According to TASK on r2SCAN geometries, GaSb (F-43m) with Zn on 1.56% of the Ga sites (2.7×10²⁰ cm⁻³) (periodic array of neutral dopants, at the undoped r2SCAN+rVV10 lattice, no spin-orbit coupling) (remark: not checked against measurements) has a calculated undoped host band gap of 0.906 eV.